Calculated properties

* SrLa2NiS2 (Cmcm, orthorhombic): r2SCAN elastic shear modulus 26 GPa, Young's modulus E 68 GPa
* HfTa7Pt8Ga8 (F-43m, cubic): r2SCAN elastic shear modulus 58 GPa, Young's modulus E 157 GPa
* Pt15TcS16 (C2/m): r2SCAN elastic shear modulus 50 GPa, Young's modulus E 134 GPa
* Ti8IrPt7Ge8 (Pm, monoclinic): r2SCAN elastic shear modulus 79 GPa, Young's modulus E 209 GPa
* garnet-type Na3Fe3Te2O12: r²SCAN+U elastic shear modulus 51 GPa, Young's modulus E 130 GPa
* BaInI3 (Pnma): r2SCAN elastic shear modulus 8 GPa, Young's modulus E 20 GPa
* Al7Si4As7 (P3m1, trigonal): r2SCAN elastic shear modulus 48 GPa, Young's modulus E 121 GPa
* SbTe5 (C2, monoclinic): r²SCAN+D4 elastic shear modulus 10 GPa, Young's modulus E 26 GPa
* NaIn7Sb7 (P-3m1, trigonal): r²SCAN+rVV10 elastic shear modulus 18 GPa, Young's modulus E 47 GPa
* Si24O47 (P2, monoclinic): r²SCAN+rVV10 elastic shear modulus 25 GPa, Young's modulus E 58 GPa
* Rb2SnTe5 (I4/mcm, tetragonal): r²SCAN+rVV10 elastic shear modulus 12 GPa, Young's modulus E 30 GPa
* CaLaAsTe (P4/mmm, tetragonal): r²SCAN+rVV10 elastic shear modulus 35 GPa, Young's modulus E 87 GPa
* Hf2Ti6N7 (Fm-3m, cubic): r2SCAN elastic shear modulus 156 GPa, Young's modulus E 386 GPa
* SrRh3O6 (Cmcm, orthorhombic): r2SCAN elastic shear modulus 49 GPa, Young's modulus E 127 GPa
* AgSc3S4Cl2 (P1, triclinic): r2SCAN elastic shear modulus 13 GPa, Young's modulus E 34 GPa
* MoNi3 (Pmmn, orthorhombic): r2SCAN elastic shear modulus 98 GPa, Young's modulus E 262 GPa
* KHf2Ta6C4Se8 (P-3m1, trigonal): r2SCAN elastic shear modulus 28 GPa, Young's modulus E 71 GPa
* CsNbO3 (cesium metaniobate) (Pbcm, orthorhombic): r2SCAN elastic shear modulus 9 GPa, Young's modulus E 23 GPa
* Cs2MgBr4 (I4/mmm, tetragonal): r2SCAN elastic shear modulus 7 GPa, Young's modulus E 19 GPa
* LaIrO5 (P-1, triclinic): r2SCAN elastic shear modulus 31 GPa, Young's modulus E 81 GPa
* TiTaC (I41md): r2SCAN elastic shear modulus 99 GPa, Young's modulus E 256 GPa
* Sr2ZnN2 (I4/mmm, tetragonal): r²SCAN+rVV10 elastic shear modulus 39 GPa, Young's modulus E 99 GPa
* CuCrO4 (C2/c): r²SCAN+U+rVV10 elastic shear modulus 40 GPa, Young's modulus E 98 GPa
* ZnInSnN3 (Pnnm, orthorhombic): r2SCAN elastic shear modulus 62 GPa, Young's modulus E 164 GPa
* GaO (gallium(II) oxide) (Aea2, orthorhombic): r2SCAN elastic shear modulus 49 GPa, Young's modulus E 126 GPa
* BaCo2(AsO4)2 (barium cobalt arsenate) (R-3, rhombohedral): r²SCAN+U elastic shear modulus 41 GPa, Young's modulus E 102 GPa
* ZnSc3GaAl2O10 (P2/m, monoclinic): r2SCAN elastic shear modulus 86 GPa, Young's modulus E 224 GPa
* LaBN2 (P-1, triclinic): r2SCAN elastic shear modulus 60 GPa, Young's modulus E 156 GPa
* Mg3HfBe2B26 (P-1, triclinic): r²SCAN+rVV10 elastic shear modulus 179 GPa, Young's modulus E 408 GPa
* Cs2Ba4Ag2Au21 (C2/m, monoclinic): r²SCAN+rVV10 elastic shear modulus 16 GPa, Young's modulus E 43 GPa
* In2Ti2Ta2N3 (R-3m, rhombohedral): r2SCAN elastic shear modulus 102 GPa, Young's modulus E 259 GPa
* Lu2Y2C3 (Cmmm, orthorhombic): r²SCAN+rVV10 elastic shear modulus 69 GPa, Young's modulus E 170 GPa